wurtzite GaN [P63mc], F on N's site next to a vacancy of Ga, charge +1, spin 1, about Cs symmetry, nucleus: Ga with 4 N at 1.92 to 1.95 Å, 1.92 Å from the atom with the most spin, mean of 2 alike
functional: HSE06
remark: the ground state is unsure; the isotropic part lacks core polarization
isotropic hyperfine parameter a(⁶⁹Ga): -52.2 MHz
axial hyperfine coupling constant b of ⁶⁹Ga (with A∥ = a + 2b): -0.45 MHz